{"formula": "orthorhombic CsZnPdF5", "sg": "Imma, No. 74", "xc": "r²SCAN", "electron density of states mass [m_e]": 2.8, "effective density of conduction states at 300 K [per cm³]": 1.2e+20, "distance to the next conduction band [eV]": 0.25, "hole mass [m_e]": 1.3, "hole density of states mass [m_e]": 2.8, "effective density of valence states at 300 K [per cm³]": 1.2e+20}
{"formula": "BaP", "sg": "C2/m", "xc": "r2SCAN+rVV10", "elastic constant (C11) [GPa]": 95.8, "elastic constant (C12) [GPa]": 14.7, "elastic constant (C13) [GPa]": 31.2, "elastic constant (C22) [GPa]": 72.2, "elastic constant (C23) [GPa]": 21.4, "elastic constant (C33) [GPa]": 61.5}
{"formula": "Ba2PdAg3Sb4", "sg": "P-4m2", "xc": "r2SCAN+rVV10", "mean Bader basin volume (Ba) [Å³]": 27.3, "mean Bader basin volume (Pd) [Å³]": 22.8, "mean Bader basin volume (Ag) [Å³]": 22.2, "mean Bader basin volume (Sb) [Å³]": 29.4}
{"formula": "hexagonal strontium digallide", "sg": "P6/mmm, No. 191", "xc": "r²SCAN", "permittivity at 633 nm (ε1)": -2.6, "permittivity at 633 nm (ε2)": 15}
{"formula": "cubic YZrRhCu", "sg": "F-43m, No. 216", "xc": "r²SCAN", "permittivity at 633 nm (ε1)": -1.9, "permittivity at 633 nm (ε2)": 12}
{"formula": "monoclinic Ca3P3N7", "sg": "P2/c, No. 13", "xc": "r²SCAN", "elastic constant (C11) [GPa]": 276, "elastic constant (C12) [GPa]": 85.5, "elastic constant (C13) [GPa]": 89.9, "elastic constant (C22) [GPa]": 159, "elastic constant (C23) [GPa]": 44.7, "elastic constant (C33) [GPa]": 161}
{"formula": "tetragonal Ag3Te", "sg": "I4/mmm, No. 139", "xc": "r²SCAN", "absorption of a small sphere in water (400 to 700 nm) [μm²/μm³]": 15, "absorption of a small sphere in water (700 to 1350 nm) [μm²/μm³]": 4.6}
{"formula": "tetragonal Mn3Ga2Cr12Se24", "sg": "I-4m2, No. 119", "xc": "r2SCAN shifted to the HSE06 gap", "refractive index at long wavelengths": 3.10, "electronic permittivity": 9.62, "refractive index at 589 nm": 3.80, "birefringence at long wavelengths": 0.008, "birefringence at 589 nm": 0.009, "onset of direct absorption at 1 per μm [eV]": 1.45}
{"formula": "orthorhombic neptunium trichloride", "sg": "Cmcm, No. 63", "xc": "r2SCAN+rVV10 shifted to the HSE06 gap", "refractive index at long wavelengths": 1.96, "electronic permittivity": 3.84, "refractive index at 589 nm": 2.00, "birefringence at long wavelengths": 0.118, "birefringence at 589 nm": 0.135, "Abbe number": 29}
{"formula": "tetragonal Mg30CoNbO32", "sg": "P4/mmm, No. 123", "xc": "HSE", "sizes of the largest moments within atomic spheres (Co) [μB]": 1.87, "sizes of the largest moments within atomic spheres (Nb) [μB]": 0.97}
{"formula": "6H-Ba3InIr2O9", "xc": "r²SCAN", "volume [Å³/atom]": 14}
{"formula": "LiBiUS4", "sg": "Imma", "xc": "r2SCAN+rVV10", "mean electron effective mass [m_e]": 5.70}